Computed values

With rev-vdW-DF2, we obtain for ReWTe4 [P-6m2, no. 187] (at 4.5 GPa) a density of states within about 0.2 eV of the Fermi energy of 0.622 states/eV per atom.
Calculations on SiS2 [P6_3/mmc, no. 194] with PBE+D3 yield a density of states within about 0.2 eV of the Fermi energy of 0.132 states/eV per atom.
Calculations on Cu2In [P6/mmm, no. 191] (on the lattice of LaCu2) with DFT (PBEsol) yield a density of states within about 0.2 eV of the Fermi energy of 0.406 states/eV per atom, an average Fermi velocity of 9.537 10⁵ m/s, an isotropically averaged Drude plasma energy of 7.830 eV, an unscreened plasma energy in the basal plane of 7.811 eV, a c-axis Drude plasma frequency of 7.867 eV and a direction-averaged ρλ of 8.615 10⁻¹⁶ Ω m².
With LAK, we obtain for Ta2CP [P6_3/mmc, no. 194] a density of states within about 0.2 eV of the Fermi energy of 0.286 states/eV per atom.
Calculations on rutile VO2 [P4_2/mnm, no. 136] with DFT (PBEsol) yield a density of states within about 0.2 eV of the Fermi energy of 0.777 states/eV per atom.
Calculations on Cd3BiNAs2 [P-6m2] (at 3 GPa) with DFT-LDA yield a density of states within about 0.2 eV of the Fermi energy of 0.240 states/eV per atom.
Calculations on Mo2Ta2HfC5 [C2/m, no. 12] (+4.5% shear strain between [100] and [010]) with DFT (PBEsol) yield a density of states within about 0.2 eV of the Fermi energy of 0.314 states/eV per atom.
With DFT (PBEsol), we obtain for NbW2S6 [P-3m1] (at 3 GPa) a density of states within about 0.2 eV of the Fermi energy of 0.443 states/eV per atom.